Computed values

DFT-HSE06 run on O interstitial near the o-Hf0.5Zr0.5O2(100)/a-SiO2 interface, 4.4 Å into the amorphous SiO2 from interface 1, bonded to 2 Si at charge 0, bonded to 2 Si at charge -2 (remark: one site in one model; shallow levels aren't counted; the defect moves or rebonds away from this site; its depth differs with its charge) finished: equilibrium defect charge state for E_F at the orthorhombic Hf0.5Zr0.5O2 VBM = 0.00 e, equilibrium defect charge state for E_F at the orthorhombic Hf0.5Zr0.5O2 CBM = -2 e